First-principles data

formula & space group & case & method & remark & result \\
\hline
Si-Si bond of the silicon cluster model SiH$_3$-SiH$_3$ undergoing oxidation by HO$_2$⁻ in aqueous solution & - & 1 further explicit water, etchant at 1 mol/L, an alternative to the lowest path found, multistep oxidation & LC-ωPBE-D3(BJ)/SMD//B3LYP-D4 & this method missed its lab check; with so few waters the barrier may be far off & effective activation Gibbs energy at 25 °C (maximum rise above the lowest preceding minimum, reactants included) 73.0 kJ mol⁻¹ \\
the gas-phase dissociation V(tBu)Cl3⁺ (rearranged) → V(tBu)Cl2⁺ + Cl & - & - & ωB97M-V//ωB97X-D3(BJ) & not checked against measurements & energy change on dissociation at 0 K 3.30 eV \\
Sb2Te3 & - & recoiling Sb atom, tetradymite structure, bonded to 6 Te, 140-atom cell at 0 K, at r2SCAN+rVV10's lattice, kicked along [-0.84 1 -0.16 -0.28], 14° from pointing at a bonded neighbour, on a line that passes 0.8 Å from the Te atom 3.1 Å ahead, one trajectory after a recoil of 10.9 eV & PBEsol on r2SCAN geometries & not checked against measurements & trajectory maximum of E$_{pot}$ − E$_{pot}$(perfect crystal) 6.45 eV \\
gas-phase dissociative ionization e⁻ + Hf(OMe)4(SMe2) → Hf(OMe)3(SMe2)⁺ + OCH3 + 2 e⁻ & - & - & r2SCAN-D4//ωB97X-D3(BJ) & not checked against measurements & 0 K thermochemical threshold energy 9.05 eV \\
a-SiO$_2$ functionalized with OH at 4.1 groups/nm² & - & surface O atom (bonded to Si, and to Si of the adsorbate; 0.4 Å below the adsorbate-free surface's top heavy atom) beside the adsorbed product of the step O-SiMe(OMe)2* + H2O → O-SiMe(OH)(OMe)* + MeOH (earlier: SiMe(OMe)3 binds at O-H and loses OMe as MeOH), adsorbed at a surface density of 0.69 × 10¹⁴ per cm² & HSE06 ΔSCF on r2SCAN+rVV10 geometries & its lab check passed, but had no case like this; one small patch, and a learned potential made the glass; the surface is metastable, as it has a lower form; the product may have lower forms & O 1s BE (vs. E$_{vac}$ of the adsorbate-free surface, one-point calibration to experiment) 537.93 eV; ΔE$_B$(O 1s) relative to the substrate line -0.24 eV \\
amorphous In-Ga-Zn oxide (In:Ga:Zn = 1:3:6) & - & hydroxyl's H at an O vacancy holding two H (charge +2) & DFT (r2SCAN) & such values missed their lab check, which had only other elements; a learned potential made the glass; some sites aren't minima in HSE06; some sites include a lasting rearrangement of the glass & absolute ²H quadrupole coupling constant C_Q, averaged over 8 sites 0.237 MHz; magnitude of the ²H NQCC C_Q, lowest of 8 sites 0.183 MHz; ²H C_Q magnitude (max. of 8 sites) 0.286 MHz; variability (1 SD) in the magnitude of the ²H QCC (C_Q) across 8 sites 0.031 MHz \\
gaseous Hf(NHMe)(NMe2)3 & - & name: tris(dimethylamido)(methylamido)hafnium & G0W0@ωB97X-D3(BJ)//ωB97X-D3(BJ) & not checked against measurements & binding energy of the occupied level numbered 7 from the HOMO, degenerate sets counted once 12.8 eV; binding energy of the occupied level numbered 8 from the HOMO, degenerate sets counted once 13.6 eV; binding energy of the occupied level numbered 9 from the HOMO, degenerate sets counted once 13.7 eV; binding energy of the occupied level numbered 10 from the HOMO, degenerate sets counted once 14.4 eV; binding energy of the occupied level numbered 11 from the HOMO, degenerate sets counted once 14.8 eV; binding energy of the occupied level numbered 12 from the HOMO, degenerate sets counted once 15.2 eV \\
bare AlN (10$\bar{1}$0) substrate & - & Cl atom (bonded to Cl, and to Al of the surface) of intact adsorbed Cl2, adsorbed at a surface density of 1.08 × 10¹⁴ per cm² & r2SCAN ΔSCF on r2SCAN+rVV10 geometries & its lab check passed, but had no case like this; at best metastable, as a reacted form is lower; less sure, as electrons probably drifted into a level that the hole pulls down & Cl 2p3/2 BE (vs. E$_{vac}$ of the adsorbate-free surface, one-point calibration to experiment) 204.92 eV \\
bare a-Al$_2$O$_3$ surface & - & one impact of a neutral 25 eV H atom, normal incidence, impact line 0.79 Å from an O atom 0.6 Å below the top and 0.88 Å from an Al atom 1.2 Å below the top, slab at 0 K, at peak force on the projectile & r2SCAN molecular dynamics & one trajectory, not a mean; a learned potential made the glass & force experienced by the projectile 33.4 eV/Å; internuclear distance between the projectile and the closest Al atom 0.95 Å; kinetic energy (KE) of the impinging particle 12.93 eV \\
the aqueous cleavage of the Si-O bond of Si(CH=CH2)(CH3)2-OSiH3 (a cluster model of a silylated oxide or low-k film) by water & - & 3 further explicit waters, in pure water, direct path with no adduct & r2SCAN-D4/SMD//B3LYP-D4 & this method missed its lab check & effective activation Gibbs energy at 25 °C (maximum rise above the lowest preceding minimum, reactants included) 124.2 kJ mol⁻¹; log₁₀(k$_{TST}$/s⁻¹) per bond (pure H₂O, 25 °C) -9.0 \\
the aqueous cleavage of the Ge-Se bond of GeH2(OH)-SeGeH3 (a cluster model of GeSe) by H3PO4 & - & 3 further explicit waters, etchant at 1 mol/L, direct path with no adduct & PBE0-D3(BJ)/SMD//B3LYP-D4 & this method missed its lab check & Gibbs free energy of association of the separated reactants into the reactant complex at 25 °C 7.6 kJ mol⁻¹; ΔG(separated reactants → product complex) at 25 °C 43.4 kJ mol⁻¹ \\
zincblende SiGe & - & substitutional palladium impurity at the silicon site (Pd$_{Si}$), an ordered alloy, charge +1, spin 1/2, about C3v symmetry, nucleus: Ge with 3 Si at 2.39 Å and 1 Pd at 2.43 Å, with the most spin & hybrid DFT (HSE06) & sensitive to the k-mesh; the isotropic part lacks core polarization & isotropic ⁷³Ge hyperfine constant -51.5 MHz; anisotropic ⁷³Ge hyperfine coupling constant b (A∥ = a + 2b) -14.6 MHz \\
non-crystalline In-Zn oxide of metal composition In:Zn = 2:1 & - & In atom (bonded to 6 O; 3.29 Å from the defect) at interstitial H (charge -1; as H on metal; nearest metals Zn at 1.7 Å, In at 2.0 Å, Zn at 2.5 Å, In at 3.1 Å and In at 3.3 Å) & DFT (r2SCAN) & such values missed their lab check, which had only other elements; a learned potential made the glass; usually not the lowest form at this charge; includes a lasting rearrangement of the glass & nuclear quadrupole interaction constant C_Q(¹¹⁵In) -329 MHz; EFG asymmetry parameter η 0.40 \\
m-hafnia & - & fluorine–titanium defect pair (F$_{i}$–Ti$_{Hf}$), charge -1, atom: Ti with 7 O at 1.86 to 2.49 Å, part of the defect & DFT (r2SCAN) & - & ground-state partial charge on titanium from Bader analysis 2.30 e \\
β-gallium(III) oxide & C2/m, no. 12 & sulfur–beryllium defect pair (S$_{O}$–Be$_{Ga}$), charge state +1, Ga site with 4 O neighbours at 1.84–1.87 Å and O site with 3 Ga neighbours at 1.84–1.94 Å & DFT (r2SCAN) & such values missed their lab check, which had only other elements & defect-induced change in the 2p binding energy of one gallium atom 4.4 Å from the center of the defect (initial-state model, relative to the perfect crystal) 0.84 eV \\
a single Ti adatom on Ru(0001) under 1.5% of biaxial tension & - & - & r2SCAN+rVV10 & - & shortest distance to an Ru atom at the most stable adsorption site 2.37 Å; vertical distance above the outermost atom of the clean surface, at the minimum-energy site 1.73 Å; Bader charge in the ground-state adsorption site 1.11 e; magnitude of the Hirshfeld atomic spin population N↑ − N↓ of the adatom at the minimum-energy site 0.00 Bohr magnetons \\
gallium(III) phosphide (GaP) & - & substitutional rhenium impurity at the gallium site (Re$_{Ga}$), spin state with total moment 1 μB for defect charge +1 and 0 μB for defect charge 0 & r2SCAN + one-dimensional multiphonon theory with HSE06 coupling & from an extrapolated curve; other routes probably dominate; such values missed their lab check badly, and real capture can be far faster & direct nonradiative multiphonon hole capture cross section at T = 300 K, initial charge state 0 3.5e-18 cm² \\
reaction NiCp(NO)* → Ni(NO)* + (Cp)* on Ni-terminated δ-Ni2Si(100) (axes b < a < c) precovered with 13.4 Si per nm² & - & surface cell area 1.05 nm² & harmonic transition-state theory on rev-vdW-DF2 & this method missed its lab check on clean surfaces' barriers; an adsorbed state may be short-lived; the barrier may be too high, as the path starts above the reactants' lowest state; the surface itself rearranges; DFT didn't follow the whole path; may be too fast, as any rise to the separated fragments isn't counted & log10(k$_f$/s⁻¹) at 200 °C -2.7; log10(k$_f$/s⁻¹) at 300 °C 0.1; log10(k$_f$/s⁻¹) at 400 °C 2.1 \\
cubic yttria & Ia$\bar{3}$, no. 206 & hydrogen–germanium defect pair (H$_{i}$–Ge$_{Y}$), charge +1, spin 1/2, on the Y site with 6 O at a mean 2.28 Å, about C1 symmetry, nucleus: Y with 6 O at 2.22 to 2.33 Å, 3.71 Å from the atom with the most spin & hybrid DFT (HSE06) & this charge is never the stable one; the isotropic part lacks core polarization & ⁸⁹Y Fermi contact coupling a$_{iso}$ -7.47 MHz; A$_{dip}$(⁸⁹Y) (A∥ = A$_{iso}$ + 2A_dip) -0.74 MHz \\
gaseous Al(iPr)3 & - & name: triisopropylaluminium & G0W0@ωB97X-D3(BJ)//ωB97X-D3(BJ) & not checked against measurements & binding energy of the occupied level numbered 8 from the HOMO, degenerate sets counted once 15.5 eV; binding energy of the occupied level numbered 9 from the HOMO, degenerate sets counted once 18.8 eV; binding energy of the occupied level numbered 10 from the HOMO, degenerate sets counted once 22.1 eV; binding energy of the occupied level numbered 11 from the HOMO, degenerate sets counted once 24.4 eV \\
the first transition state in the aqueous cleavage of the Si-O bond of Si(OH)F2-OSi(OH)3 (a cluster model of SiO2) by OH⁻ with N(CH3)4⁺ & - & 3 further explicit waters, etchant at 1 mol/L, its parts already together, associative path; at this point: Si-O forms & B3LYP-D4/C-PCM & - & Si–O(leaving group) distance 1.616 Å; absolute value of the imaginary frequency 136 1/cm; d(Si–O) of the forming bond 2.167 Å; angle of the bond being formed to the leaving-group bond 86 deg \\
H atom on the mixed Al/Co-terminated CoAl(110) surface bearing 5.5 AlCl/nm² & - & surface cell area 0.91 nm² & rev-vdW-DF2 & - & minimum bond length from adsorbed-species hydrogen to surface cobalt 1.70 Å \\
(CH$_3$)$_3$CNH$_2$(a) → CH$_3$C(CH$_2$)(CH$_3$)NH$_2$(a) + H(a) on the Mo(110) surface with a preadsorbed fluorine density of 10.7 atoms/nm² & - & surface cell area 1.12 nm² & RPBE//rev-vdW-DF2 & the layer has a lower arrangement that the search missed; the layer rearranges into a higher form than its reference, and a lower one may exist; any barrier to entering the layer is left out & transition-state energy referenced to the vapour-phase reactant 0.87 eV \\
3C-SiC & F-43m & B on C's site next to B on Si's site, 3C polytype, charge +1, C3v symmetry, local vibrational mode: the 2nd highest of 2, mostly of atoms other than the defect's B and B, 2-fold degenerate, in a phonon gap & PBEsol at r2SCAN's lattice & its lab check passed, but had no case like this; may depend on the cell's size and k-points & harmonic frequency ω 659 1/cm \\